Simulation summary

ωB97X-D3(BJ) predicts that the reactant complex of the gas-phase ligand exchange Cu(acac)2 + AlI3 → Cu(acac)I + Al(acac)I2 (doublet; acac: acetylacetonate) has a Cu-O distance (bond that the reaction breaks) of 1.98 Å, a Cu-O Mayer bond order (bond that the reaction breaks) of 0.84, a Al-I distance (bond that the reaction breaks) of 2.51 Å, a Al-I Mayer bond order (bond that the reaction breaks) of 0.98, a Cu-I distance (bond that the reaction forms) of 2.93 Å and a Cu-I Mayer bond order (bond that the reaction forms) of 0.25.